DFT results

Compound	Symmetry	Case	Method	Remark	Result
Si3Ge (P-4m2) doped with arsenic to 7.5×10²⁰ cm⁻³ (6.25% of the germanium sites)	-	ordered alloy, periodically repeated neutral dopants, lattice constants fixed at the undoped r2SCAN values, no SOC	r2SCAN	not checked against measurements	band velocity relative to the undoped band's (corrected for the array's band folding, at the Fermi surface) 0.99; spectral weight kept by the unfolded band (at the Fermi surface) 94 %; share of the band on As (at the Fermi surface) 4.4 %; share of the band on the replaced atom before doping (at the Fermi surface) 1.7 %
S-for-Si substitution at the Σ5 (210)[001] STGB of fluorite NiSi2	-	substitutional at a Si site 1.3 Å from the GB plane, one solute per 1.30 nm²	r2SCAN	not checked against measurements; the solute relaxes over 1 Å off that site	segregation energy from a substitutional site in bulk NiSi2 (negative if bound) -1.03 eV
4H-SiC	P63mc	Ni on Si's site, in its lowest form at each charge	DD-r2SCAN	not checked against measurements	transition level above valence band (-1/-2) 2.46 eV; pressure coefficient of the transition level's height above the valence band (-1/-2) 12 meV/GPa; pressure coefficient of the transition level's depth below the conduction band (-1/-2) -9 meV/GPa
Mo(110), with half a layer of O in threefold hollows (2×1)	-	O atom (bonded to C, and to 2 Mo of the surface) of intact adsorbed benzaldehyde, coverage 0.89 per nm²	PBEsol ΔSCF on r2SCAN+rVV10 geometries	its lab check passed, but had no case like this	core-level O 1s binding energy (from the Fermi level, calibrated to one measured line) 531.11 eV
elemental silicon-I	-	Zn substitutional neighboring an As substitutional, charge +1, spin 1, about C3v symmetry, nucleus: As with 3 Si at 2.39 Å and 1 Zn at 2.44 Å, part of the defect, 2.44 Å from the atom with the most spin	DD-PBE0 on HSE06 geometries	the ground state is unsure; probably depends on the cell's size	quadrupole coupling eQVzz/h of ⁷⁵As -101 MHz; net spin on the atom (in its Voronoi cell) 0.011 electrons
amorphous In-Zn mixed oxide with a molar In-to-Zn ratio of 2:1	-	O atom (bonded to 1 In and 3 Zn; 2.49 Å from the defect) at an O vacancy (charge +2; the missing O was bonded to 1 In and 3 Zn; nearest metals Zn at 2.0 Å, Zn at 2.0 Å, Zn at 2.3 Å, In at 2.7 Å and In at 3.3 Å)	r2SCAN	such values missed their lab check; a learned potential made the glass	quadrupole coupling C_Q of ¹⁷O 2.52 MHz; field-gradient asymmetry η 0.64
the (10-12) twin boundary in WC-type TaN	-	-	PBEsol	not checked against measurements	grain boundary energy 1.371 J/m²
bare anatase TiO2(101)	-	surface Ti atom (bonded to 5 O, and to O of the adsorbate; 0.8 Å below the adsorbate-free surface's top heavy atom) beside reacted MoOCl4 (split into Cl3MoO (on O and Ti) and Cl (on Ti)), coverage 0.86 per nm²	r2SCAN ΔSCF on r2SCAN+rVV10 geometries	its lab check passed, but had no case like this; other products may be lower; less sure for a transition metal in a compound	core-level Ti 2p3/2 binding-energy shift (relative to the substrate's own line) -0.13 eV; initial-state part of the Ti 2p3/2 shift (relative to the substrate's own line) -0.29 eV; final-state (screening) part of the Ti 2p3/2 shift (relative to the substrate's own line) 0.16 eV
a shorted capacitor of wurtzite GaN (0001) between Ru(0001) electrodes	-	8 cation planes thick, hcp Ru strained to fit the film, abrupt single-domain model	PBEsol on r2SCAN+rVV10 geometries	not checked against measurements	out-of-plane electric field in the film (negative if it opposes the polarization) 2.9 MV/cm
amorphous InGaZnO4 surface with 6.9 OH nm⁻²	-	etch step *In + *OH + HF(g) → *In-F + H2O(g) (HF turning OH into H2O, with its F going to In), 1.16 nm² slab cell	ωB97M-V//r2SCAN+rVV10	not checked against measurements; a higher saddle may lie on the way; one patch of a glass that a learned potential made; the saddle covers only a later part of the step; the saddle covers only part of the step; the surface is metastable, as it has a lower form	reverse barrier (from the adsorbed products) 0.13 eV
wurtzite aluminium nitride	-	N on the Al site, N↑ − N↓ equivalent to 1 μB at q = -1 and 2 μB at q = -2	r2SCAN	this method missed its lab check	transition level above valence band (-1/-2) 2.72 eV; transition level below conduction band (-1/-2) 2.18 eV
a-SiO2 with a surface OH coverage of 4.1 per nm²	-	inhibitor layer of pyridine (bound by pyridine → pyridine*), in-plane cell area 1.45 nm²	HSE06-D3(BJ)//r2SCAN+rVV10	r2SCAN+rVV10 missed its lab check on layers' densities and losses; one more molecule would fit; one patch of a glass that a learned potential made; the slab has a lower form; this layer may not form	saturation coverage (until sites run out or further molecules gain over 0.5 eV less than the first) 1.4 molecules per nm²
otherwise H-covered Si(001) with a (2×1) reconstruction	-	reaction NH3(g) → NH2* + H* (dissociative adsorption; NH2 goes to the Si atom and H to the Ge atom) at the two atoms of one dimer (bare Si and bare Ge), in-plane supercell area 2.36 nm²	ωB97M-V//r2SCAN+rVV10	r2SCAN+rVV10 missed its lab check on barriers	activation barrier (from the adsorbed state) 1.19 eV; transition-state energy (relative to the separated reactants) -0.36 eV; reverse barrier 1.85 eV
aqueous [Ni(C4H5NO4)(H2O)3]	-	octahedral, triplet, ligand bound by 1 amine N and 2 carboxyl O; ligand, in any protonation state: L-aspartate	B3LYP-D4/C-PCM with no outer waters	-	O-H bond length of the most positive H 0.971 Å; zero-point energy 459.3 kJ/mol; coordination number of Ni 6
RhO + O channel of gas-phase RhO2 dissociation	-	-	ωB97M-V//ωB97X-D3(BJ)	not checked against measurements; unsure, as CCSD(T) disagrees	bond dissociation energy at 0 K 3.73 eV
the aqueous cleavage of the Si-H bond of Si(SiH3)(OH)2-H (a cluster model of silicon) by OH⁻	-	3 further explicit waters, etchant at 1 mol/L, associative path	B3LYP-D4/C-PCM	this method missed its lab check	Gibbs energy rise at 25 °C (between the two points that set ωB97M-V's barrier) 57.4 kJ/mol